Simulation summary

Crystal & Case & Functional & Remark & Thermochemical threshold at 0 K [eV] \\
\hline
gas-phase dissociative electron attachment e⁻ + 2-C4F8 → CF3CFCFCF2 + F⁻ & parent molecule: (E)-octafluoro-2-butene & B2GP-PLYP-D3(BJ)//ωB97X-D3(BJ) & not checked against measurements & 1.46 \\
gas-phase ion-pair formation e⁻ + Ta(OEt) → Ta⁺ + OEt⁻ + e⁻ & - & PBE0-D3(BJ)//ωB97X-D3(BJ) & not checked against measurements; an atom's spin-orbit lowering may be too small & 10.20 \\